ScFe3Rh4 (space group P4/mmm) / r2SCAN / unscreened intraband plasma energy 3.80 eV / minimum unscreened ħω_p over polarizations 3.30 eV / absorptance averaged over the solar spectrum in the opaque limit 42 % / T$_{vis}$ of a 10 nm film 13 % / width of the hyperbolic region 0.00 eV / mean imaginary dielectric constant ε₂ due to interband transitions at wavelengths of 800 to 2500 nm 27
intermetallic La$_{3}$Pd$_{3}$Al$_{8}$ (space group Immm) / r2SCAN / unscreened intraband plasma energy 2.53 eV / minimum unscreened ħω_p over polarizations 2.18 eV / lowest plasmon frequency 13.44 eV / −Re(ε)/Im(ε) at a wavelength of 633 nm 0.08 / absorptance averaged over the solar spectrum in the opaque limit 41 % / T$_{vis}$ of a 10 nm film 19 %
intermetallic YScRhCu (space group F$\bar{4}$3m) / r2SCAN / unscreened intraband plasma energy 5.51 eV / lowest plasmon frequency 12.18 eV / −Re(ε)/Im(ε) at a wavelength of 633 nm 0.12 / absorptance averaged over the solar spectrum in the opaque limit 40 % / T$_{vis}$ of a 10 nm film 41 % / mean imaginary dielectric constant ε₂ due to interband transitions at wavelengths of 800 to 2500 nm 23
platinum copper antimonide (PtCuSb$_{4}$) (space group P2$_{1}$/c) / r2SCAN / unscreened intraband plasma energy 4.06 eV / minimum unscreened ħω_p over polarizations 3.87 eV / lowest plasmon frequency 16.37 eV / −Re(ε)/Im(ε) at a wavelength of 633 nm 0.03 / absorptance averaged over the solar spectrum in the opaque limit 39 % / T$_{vis}$ of a 10 nm film 15 %
intermetallic RuAuAl$_{2}$ (space group Cmmm) / r2SCAN / unscreened intraband plasma energy 5.89 eV / minimum unscreened ħω_p over polarizations 4.75 eV / lowest plasmon frequency 20.30 eV / −Re(ε)/Im(ε) at a wavelength of 633 nm 0.36 / absorptance averaged over the solar spectrum in the opaque limit 43 % / T$_{vis}$ of a 10 nm film 45 %
palladium gold selenide (Pd$_{4}$AuSe$_{8}$) (space group F$\bar{4}$3m) / r2SCAN / unscreened intraband plasma energy 2.28 eV / lowest plasmon frequency 18.25 eV / absorptance averaged over the solar spectrum in the opaque limit 49 % / T$_{vis}$ of a 10 nm film 24 % / mean imaginary dielectric constant ε₂ due to interband transitions at wavelengths of 800 to 2500 nm 18
nickel rhodium selenide (NiRh$_{2}$Se$_{4}$) (space group C2/m) / r2SCAN / unscreened intraband plasma energy 1.30 eV / minimum unscreened ħω_p over polarizations 1.16 eV / lowest plasmon frequency 21.40 eV / absorptance averaged over the solar spectrum in the opaque limit 48 % / T$_{vis}$ of a 10 nm film 25 % / width of the hyperbolic region 0.00 eV
intermetallic La$_{3}$Ni$_{8}$In (space group R3m) / r2SCAN / unscreened intraband plasma energy 2.23 eV / minimum unscreened ħω_p over polarizations 1.65 eV / lowest plasmon frequency 12.78 eV / absorptance averaged over the solar spectrum in the opaque limit 41 % / T$_{vis}$ of a 10 nm film 20 % / width of the hyperbolic region 0.00 eV
NbV2Ga (space group P4/mmm) / r2SCAN / unscreened intraband plasma energy 2.68 eV / minimum unscreened ħω_p over polarizations 2.36 eV / lowest plasmon frequency 19.21 eV / absorptance averaged over the solar spectrum in the opaque limit 43 % / T$_{vis}$ of a 10 nm film 15 % / width of the hyperbolic region 0.00 eV
intermetallic Sc$_{5}$Rh$_{4}$Au (space group P4/mmm) / r2SCAN / unscreened intraband plasma energy 4.60 eV / minimum unscreened ħω_p over polarizations 4.31 eV / lowest plasmon frequency 11.16 eV / −Re(ε)/Im(ε) at a wavelength of 633 nm 0.73 / absorptance averaged over the solar spectrum in the opaque limit 40 % / T$_{vis}$ of a 10 nm film 50 %
Y$_{3}$MgRhPt$_{2}$Zn$_{2}$ (space group Amm2) / r2SCAN / unscreened intraband plasma energy 3.28 eV / minimum unscreened ħω_p over polarizations 2.82 eV / lowest plasmon frequency 13.35 eV / −Re(ε)/Im(ε) at a wavelength of 633 nm 0.55 / absorptance averaged over the solar spectrum in the opaque limit 39 % / T$_{vis}$ of a 10 nm film 38 %
ordered Ni$_{2}$Sb$_{0.5}$As$_{0.5}$ (space group Imma) / r2SCAN / unscreened intraband plasma energy 3.84 eV / minimum unscreened ħω_p over polarizations 3.00 eV / lowest plasmon frequency 19.31 eV / −Re(ε)/Im(ε) at a wavelength of 633 nm 0.21 / absorptance averaged over the solar spectrum in the opaque limit 41 % / T$_{vis}$ of a 10 nm film 26 %
NiPt2Zn3 (space group P4/mmm) / r2SCAN / unscreened intraband plasma energy 6.61 eV / minimum unscreened ħω_p over polarizations 6.18 eV / −Re(ε)/Im(ε) at a wavelength of 633 nm 0.46 / absorptance averaged over the solar spectrum in the opaque limit 35 % / T$_{vis}$ of a 10 nm film 31 % / width of the hyperbolic region 0.00 eV
intermetallic V$_{6}$CoPt (space group Pm$\bar{3}$) / r2SCAN / unscreened intraband plasma energy 3.22 eV / lowest plasmon frequency 11.68 eV / −Re(ε)/Im(ε) at a wavelength of 633 nm 0.33 / absorptance averaged over the solar spectrum in the opaque limit 32 % / T$_{vis}$ of a 10 nm film 13 % / mean imaginary dielectric constant ε₂ due to interband transitions at wavelengths of 800 to 2500 nm 69
HoRuB2 (space group Pnma) / r2SCAN / unscreened intraband plasma energy 2.29 eV / minimum unscreened ħω_p over polarizations 2.20 eV / lowest plasmon frequency 19.44 eV / absorptance averaged over the solar spectrum in the opaque limit 50 % / T$_{vis}$ of a 10 nm film 24 % / width of the hyperbolic region 0.00 eV
LiLa$_{2}$Ge$_{4}$Si$_{2}$ (space group Cmmm) / r2SCAN / unscreened intraband plasma energy 4.36 eV / minimum unscreened ħω_p over polarizations 1.93 eV / lowest plasmon frequency 14.69 eV / −Re(ε)/Im(ε) at a wavelength of 633 nm 0.32 / absorptance averaged over the solar spectrum in the opaque limit 37 % / T$_{vis}$ of a 10 nm film 30 %
cobalt palladium selenide (Co$_{2}$PdSe$_{6}$) (space group C2/m) / r2SCAN+rVV10 / unscreened intraband plasma energy 2.95 eV / minimum unscreened ħω_p over polarizations 1.77 eV / lowest plasmon frequency 20.66 eV / absorptance averaged over the solar spectrum in the opaque limit 49 % / T$_{vis}$ of a 10 nm film 25 % / width of the hyperbolic region 0.00 eV
Zr4Pt2N (space group Fd-3m) / r2SCAN / unscreened intraband plasma energy 1.01 eV / lowest plasmon frequency 14.43 eV / absorptance averaged over the solar spectrum in the opaque limit 47 % / T$_{vis}$ of a 10 nm film 30 % / mean imaginary dielectric constant ε₂ due to interband transitions at wavelengths of 800 to 2500 nm 41
titanium tantalum germanide (Ti$_{2}$Ta$_{3}$Ge$_{3}$) (space group P6$_{3}$/mcm) / r2SCAN / unscreened intraband plasma energy 2.90 eV / minimum unscreened ħω_p over polarizations 1.98 eV / lowest plasmon frequency 20.09 eV / absorptance averaged over the solar spectrum in the opaque limit 47 % / T$_{vis}$ of a 10 nm film 19 % / width of the hyperbolic region 0.00 eV
TiTaAl (space group Pnma) / r2SCAN / unscreened intraband plasma energy 2.18 eV / minimum unscreened ħω_p over polarizations 1.87 eV / lowest plasmon frequency 18.56 eV / absorptance averaged over the solar spectrum in the opaque limit 43 % / T$_{vis}$ of a 10 nm film 18 % / width of the hyperbolic region 0.00 eV
V4AuGeC2 (space group P-6m2) / r2SCAN / unscreened intraband plasma energy 3.41 eV / minimum unscreened ħω_p over polarizations 2.70 eV / lowest plasmon frequency 13.32 eV / −Re(ε)/Im(ε) at a wavelength of 633 nm 0.18 / absorptance averaged over the solar spectrum in the opaque limit 41 % / T$_{vis}$ of a 10 nm film 23 %
TiTaGeC (space group P$\bar{6}$m2) / r2SCAN / unscreened intraband plasma energy 5.02 eV / minimum unscreened ħω_p over polarizations 3.64 eV / lowest plasmon frequency 21.34 eV / absorptance averaged over the solar spectrum in the opaque limit 43 % / T$_{vis}$ of a 10 nm film 29 % / width of the hyperbolic region 0.00 eV
ScNi4Al3 (space group R-3m) / r2SCAN / unscreened intraband plasma energy 5.14 eV / minimum unscreened ħω_p over polarizations 4.83 eV / lowest plasmon frequency 16.41 eV / −Re(ε)/Im(ε) at a wavelength of 633 nm 0.13 / absorptance averaged over the solar spectrum in the opaque limit 41 % / T$_{vis}$ of a 10 nm film 34 %
intermetallic NiPt (space group P4/nmm) / r2SCAN / unscreened intraband plasma energy 6.71 eV / minimum unscreened ħω_p over polarizations 5.80 eV / lowest plasmon frequency 22.38 eV / −Re(ε)/Im(ε) at a wavelength of 633 nm 0.90 / absorptance averaged over the solar spectrum in the opaque limit 25 % / T$_{vis}$ of a 10 nm film 22 %